DFT results

Task: estimate the SOGGA result for Au3PtSc4 (space group Pmmm).
Answer: D(E) averaged from about 0.4 eV below to about 0.4 eV above E_F 0.773 states/eV per atom

Q: What does DFT-PBEsol give for NiPdCoFe (space group P4mm)?
A: The bulk elastic modulus is 215 GPa.

Task: estimate the hybrid DFT (HSE06) result for W5Ta2 (space group C2/m).
Answer: volume 16.3 A^3/atom

Task: estimate the hybrid DFT (HSE06) result for a neutral cadmium vacancy (VCd) (site 1 of 2) in SnCdPbTe3 (space group P1) (36-atom cell).
Answer: computed widest band gap in the vicinity of the Fermi level 0.201 eV and computed HOMO-LUMO gap 0.000 eV

Task: estimate the PET-OMat-S (machine-learned potential) result for Zr3NbN3 (space group Cmcm).
Answer: minimum optical phonon frequency ω_min at the Γ point (imaginary modes negative) 117.0 cm-1

Q: What does DD-r²SCANH give for a rhodium-on-ruthenium substitution (RhRu) in RuNaF6 (space group R-3) (1 in 4) (remark: doubtful)?
A: The computed widest band gap in the vicinity of the Fermi level is 5.872 eV.

Q: What does rev-vdW-DF2 give for a neutral aluminum vacancy (VAl) (13-fold site) in Al16Ru7Ti6 (space group Fm-3m) (29-atom cell)?
A: The D(E) averaged from about 0.4 eV below to about 0.4 eV above E_F is 0.626 states/eV per atom.

Q: What does v2-sregTM give for a film, in (10-10) orientation, of InRuSc (about 11 Å thick (on the ordered crystal's own axes))?
A: The workfunction is 4.28 eV.